Within r²SCAN, the (211) surface of LaMn2B6 in Immm is found to have an electron work function of 3.76 eV.
CoYSi2 (110) in Cmcm (no spin) was studied in r²SCAN, where its electron work function equals 3.26 eV.